At the DFT (r2SCAN) level, In2AlP2N [Cm] shows a conduction-band effective mass of 0.10 m_0.
At the HSE06+BSE level, CsK2InCl6 [R3] (+2% biaxial strain in the (0001) plane, other dimensions held) shows a binding energy of the first direct exciton of 2.019 eV, a photon energy of the first optically allowed exciton resonance of 3.671 eV and a refractive index at 589 nm including excitonic effects of 1.722.
According to hybrid DFT (HSE06), Au2B [P63/mmc] has an electronic density of states near the Fermi level (within about 0.2 eV) of 0.235 states/eV per atom.
According to hybrid DFT (HSE06), Sr2MnSnO6 [I4/m] (biaxial ε∥ = -2.4%, (001) plane) has a largest on-site spin moment of 2.692 Bohr magnetons, a strain-induced change in total energy of 14.75 meV atom⁻¹ and a mean in-plane stress σ∥ (positive = tensile) of -8.444 GPa.
At the hybrid DFT (HSE06) level, GaAl3P3As [Pm] shows a theoretical band gap of 2.09 eV.
At the HSE06+D3(BJ) level, iodine trifluoride [Cmc21] (at a pressure of 2 GPa) (remark: without LO-TO splitting) shows a highest-frequency Γ mode without LO–TO splitting of 639 1/cm.
According to DFT (LDA), cubic perovskite cesium magnesium trichloride has a V/N of 24.2 Å3/atom.
At the DFT (LDA) level, Rb3KSe2 [P-4m2] shows a V/N of 38.3 Å3/atom.
According to hybrid DFT (HSE06), RbScS2O8 [P-3m1] has a theoretical smallest direct gap of 6.259 eV.
According to hybrid DFT (HSE06), AgHg2GaS4 [I-42m] has a lowest zone-center optical phonon frequency (negative if imaginary) of 30.49 1/cm.
At the rSCAN level, C54 titanium disilicide (ε_[100] = -1.2%, uniaxial) shows a theoretical band gap of 0.00 eV. As measured, unstrained TiSi2 (face-centred orthorhombic, Fddd) has a band gap of 0 eV (a metal, no gap).
According to DFT (PBEsol), CsAuS2 [P4/mbm] has a theoretical band gap of 0.99 eV.
At the DFT (r2SCAN) level, InS [Pnnm] (-0.5% biaxial strain in the (001) plane) shows a lowest zone-center optical phonon frequency (negative if imaginary) of 40.56 1/cm, an orientationally averaged electronic relative permittivity εr,∞ of 7.884 and a direction-averaged n(0) of 2.808.
According to DFT (PBEsol), Ga2Al3O8 [C2/m] has an electronic density of states near the Fermi level (within about 0.4 eV) of 0.384 states/eV per atom.
According to hybrid DFT (HSE06), Mg3Ca [Pm-3m] has a theoretical band gap of 0.00 eV.
According to DFT (r2SCAN), Lu2CrAuC [P4/mmm] (at a pressure of 4 GPa) has a magnetic moment per atom of 0.49 Bohr magnetons per atom.
According to DFT (PBEsol), Ti3Pd3GeSi2 [P-62m] (remark: without LO-TO splitting) has a highest-frequency Γ mode without LO–TO splitting of 381 1/cm.
According to hybrid DFT (HSE06), Pd5AgSe [P4/mmm] (remark: without LO-TO splitting) has a highest-frequency Γ mode without LO–TO splitting of 217 1/cm.
At the DFT (PBEsol) level, Cd3Hg3Se2Te4 [Cm] (ε_[010] = +2.4%, uniaxial) shows a lowest zone-center optical phonon frequency (negative if imaginary) of 20.06 1/cm.
According to DFT (r2SCAN), Hf3NiN [Cmcm] has a crystal density of 13.06 g/cm3, a mean nearest-neighbour distance of 2.329 angstrom, a lattice parameter a of 3.262 angstrom, a lattice constant b of 10.96 angstrom, a cell length c of 8.654 angstrom and a mean bond length between the Hf site and its 2 nearest neighbours of 2.258 angstrom.
According to hybrid DFT (HSE06), LuTaS4 [P2/c] has a theoretical smallest direct gap of 1.871 eV.
According to hybrid DFT (HSE06), PbGe2Te3 [Cm] (+1% biaxial strain in the (001) plane) has a theoretical smallest direct gap of 1.250 eV.
According to DFT (PBEsol), ScHfNbO6 [P-31c] has a lowest zone-center optical phonon frequency (negative if imaginary) of 32.37 1/cm, an orientationally averaged electronic relative permittivity εr,∞ of 5.388, a direction-averaged n(0) of 2.321 and a Δn (ne − no) of -0.264.
At the DFT (PBEsol) level, CaGa2Se2Te2 [C2] shows a formation enthalpy of -0.77 eV atom⁻¹.
At the DFT (PBEsol) level, BaCaBeSb2 [Cmc21] (biaxial ε∥ = -0.8%, (100) plane) shows a V/N of 28.6 Å3/atom.
At the DFT (r2SCAN) level, GaAl4As5 [Imm2] shows a V/N of 22.9 Å3/atom.
According to hybrid DFT (HSE06), CoAuAg2 [R3m] (using the PtAuAg2 cell parameters) has a magnetic moment per atom of 0.49 Bohr magnetons per atom.
According to WC, W3Ge [P4/mmm] (using the V3Ge cell parameters) has a theoretical band gap of 0.00 eV.
According to DFT (PBEsol), Hg2Zn5STe6 [R3m] has a crystal density of 6.370 g/cm3, a mean nearest-neighbour distance of 2.603 angstrom, a lattice parameter a of 4.305 angstrom and a mean bond length between the Hg site and its 4 nearest neighbours of 2.763 angstrom.
At the DFT (PBEsol) level, KNa2Au3P2 [R-3m] shows a lowest zone-center optical phonon frequency (negative if imaginary) of 34.96 1/cm.
At the PBEsol+D3(BJ) level, CdPbF6 [R-3] (remark: doubtful: it includes the strain energy of another functional's geometry) shows a formation enthalpy of -1.87 eV atom⁻¹.
At the r2SCAN0 level, monoclinic indium germanate (biaxial ε∥ = +1.5%, (001) plane) shows a theoretical smallest direct gap of 4.866 eV. Experimentally, unstrained In2Ge2O7 (C2/m) has a band gap of 4.43 eV.